Calculated properties

Formula	Space group	Case	Method	Plasma frequency of the conduction electrons [eV]
TaMoRe2	Fm-3m	-	r2SCAN, from the optical spectrum	5.79
CaMg3Cu20CdZn15	No. 160	wavelength: 633, thickness: 10	r2SCAN, from the optical spectrum	6.02
Ca4HoAl15	No. 166	-	r2SCAN, from the optical spectrum	5.17
Li3NiS8	No. 148	-	r2SCAN, from the optical spectrum	2.73